| Crystal | System | Functional | Remark | Result |
|---|---|---|---|---|
| α-cristobalite SiO2(101) with 4.9 single silanols per nm² | reaction O-AlMe(OH)* + H2O → O-Al(OH)2* + CH4 (co-reactant's ligand exchange; following O-H* + AlMe3 → O-AlMe2* + CH4 and then O-AlMe2* + H2O → O-AlMe(OH)* + CH4; the grafted Al is bonded to one O and one OH of the surface), 1.63 nm² cell | transition-state theory on r2SCAN+rVV10 | this method missed its lab check on barriers | log10 of the rate constant of crossing the barrier in s⁻¹ (from the adsorbed state, 400 °C) 3.7 |
| β-Si3N4(0001) surface with 6.0 NH2 groups and 6.0 NH groups per nm² | etch step (*N)2(*NH)Sn(NH2) + HCl(g) → (*N)2(*NH)SnCl + NH3(g) (HCl replacing NH2; Sn in place of the reacting Si atom), periodic slab with a lateral area of 1.50 nm² | transition-state theory on HSE06-D3(BJ)//r2SCAN+rVV10 | r2SCAN+rVV10 missed its lab check on barriers; a higher saddle may lie on the way; the saddle covers only a later part of the step | log10 of the rate constant of crossing the barrier in s⁻¹ (from the start of the path, 25 °C) 8.8; log10 of the rate constant of crossing the barrier in s⁻¹ (from the start of the path, 250 °C) 10.7; log10 of the rate constant of crossing the barrier in s⁻¹ (from the start of the path, 600 °C) 11.7 |
| otherwise H-terminated Si(001)-(2×1) with nonrebonded SB steps | reaction Si3H8(g) → SiH(SiH3)2* + H* (dissociative adsorption) at two neighbouring atoms of a step's edge (bare Si and bare Si), 4.73 nm² slab cell | transition-state theory on r2SCAN+rVV10 | this method missed its lab check on barriers; a spin crossing wasn't calculated; its electronic state is in doubt | log10 of the rate constant of crossing the barrier in s⁻¹ (from the adsorbed state, 800 °C) 11.3; log10 of the rate constant of crossing the barrier in s⁻¹ (from the adsorbed state, 1000 °C) 11.6 |